Crystal & Symmetry & Case & Functional & Computed E_g [eV] \\
\hline
ordered Sn₀.₂₅Ge₀.₇₅O₂ & #12 & -1% axial strain in the [100] direction & HSE06@PBE & 3.17 \\
Li₂HgSiS₃Se & #8 & Cm configuration, 50% heteroatomic pairs & hybrid DFT (HSE06) & 3.09 \\
Pd₈CuAuIn₆ & #139 & -1.5% uniaxial deformation along [100], cell otherwise fixed & DFT (r2SCAN) & 0.00 \\
Na₂AgTl₃S₆ & #12 & under biaxial strain of +2.25% in the (001) plane & SCAN+rVV10 & 0.24 \\